Calculated properties

rVV10 run on V2MoTe6 (C2/m), sheet, 1 layer finished: electronic DOS in a window of about ±0.2 eV centered on the Fermi energy = 0.446 states/eV per atom
DFT-HSE06 run on SrNi2Ge (No. 166) finished: electronic DOS in a window of about ±0.2 eV centered on the Fermi energy = 0.453 states/eV per atom, average electron speed at the Fermi level = 6.626 10⁵ m/s
DFT-r2SCAN run on Ir2Rh (No. 164), (10-11) surface plane, 11.0 Å thick finished: electronic DOS in a window of about ±0.2 eV centered on the Fermi energy = 1.171 states/eV per atom
DFT-r2SCAN run on UFe2CSi (No. 63) (remark: doubtful) finished: electronic DOS in a window of about ±0.2 eV centered on the Fermi energy = 0.785 states/eV per atom, spin polarisation near the Fermi level = 46.82 %, maximum spin magnetic moment on a single atom = 1.665 μ_B
r2SCAN+rVV10 run on SrCa2Al (No. 99) finished: electronic DOS in a window of about ±0.2 eV centered on the Fermi energy = 0.742 states/eV per atom, average electron speed at the Fermi level = 4.098 10⁵ m/s
DFT-r2SCAN run on TaVWSi6 (No. 42), (010) surface plane, 4.0 Å thick finished: electronic DOS in a window of about ±0.2 eV centered on the Fermi energy = 0.942 states/eV per atom
r2SCAN+SOC run on ordered Mg0.5Zn0.5La (No. 123), (110) surface plane, 5.3 Å thick finished: electronic DOS in a window of about ±0.2 eV centered on the Fermi energy = 0.838 states/eV per atom
MS-PBEl run on Sc3Zr2Co2, (001) thin film, around 15 Å in thickness, indices relative to the ordered structure's axes finished: electronic DOS in a window of about ±0.2 eV centered on the Fermi energy = 1.281 states/eV per atom